Calculations on a surface Ta atom (bonded to 5 N, and to C of the adsorbate; 0.6 Å below the adsorbate-free surface's top heavy atom) beside intact adsorbed Pt(MeCp)Me3 on adsorbate-free cubic-phase TaN(100) with structural distortion (adsorbate coverage of 0.65 per nm²) with PBEsol ΔSCF on r2SCAN+rVV10 geometries (remark: its lab check passed, but had no case like this; the thin slab distorts; the surface is metastable, as it has a lower form; partly dissociated, with a bond stretched by over 18%; the slab is probably too thin, so it may be 0.4 eV off) yield a core-level Ta 4f7/2 binding-energy shift (relative to the substrate's own line) of -0.11 eV.